the gas-phase dissociation GeMe2(tBu)⁺ → GeMe(tBu) + CH3⁺ by ωB97M-V//ωB97X-D3(BJ) (remark: not checked against measurements) → dissociation energy at 0 K 5.74 eV
Te-site Co in free-standing 2H-MoTe2 single layer by rev-vdW-DF2 → lowest-energy charge state for a mid-gap Fermi level 0.00 e
the gas-phase dissociative ionization e⁻ + HfCl2(NH3) → HfCl2⁺ + NH3 + 2 e⁻ by PBE0-D3(BJ)//ωB97X-D3(BJ) (remark: not checked against measurements) → reaction threshold energy from thermochemistry at 0 K 8.28 eV
Sr3Rh8B6 [Fmmm, #69], structure optimized with r2SCAN, axes chosen so that c > b > a by DFT (PBEsol) → G/A (ballistic) across (111) 0.348 ×10¹⁵ S/m²